Task: estimate the optB88-vdW//r2SCAN+rVV10 result for the reaction O-[C6H12BO2]* + HfCl4 → O-HfCl3* + [C6H12BO2]Cl at a full inhibitor layer of pinacolborane (bound by HBpin + H* → BC6H12O2* + H2; 3.3 per nm²) on non-crystalline HfO2 with 6.7 surface OH groups per square nanometer (1.19 nm² supercell) (remark: not checked against measurements; a surface atom is drawn up, over an unknown barrier; an unconfirmed saddle; includes a rearrangement of the surface; one patch of a glass that a learned potential made; other bonds change too; the top may be a constrained point on the way into the layer).
Answer: ETS − E(separated reactants) 0.97 eV and activation energy Ea referenced to the adsorbed state 1.56 eV